| compound | symmetry | system | functional | remark | result |
|---|---|---|---|---|---|
| Ag₇Bi₃ | C2/m, #12 | - | DFT-PBEsol | - | V/N 20.4 Å³/atom |
| Co₂Fe₃ | P-3m1, #164 | - | EAM (force field) | - | V/N 13.3 Å³/atom |
| Ag₂CaGeS₄ | I-42m, #121 | [001] axis strained uniaxially by -1% | DFT-PBEsol | - | near-Fermi-level density of states (DOS, window half-width ≈ 0.2 eV) 0.016 states/eV per atom; E(ε) − E(0) 0.365 meV atom⁻¹; σ (uniaxial, tension positive) -0.500 GPa |
| Br₂Ga | C2/m, #12 | - | r2SCAN+rVV10 | doubtful: two programs disagree under rev-vdW-DF2 | lattice parameter b 7.530 Å |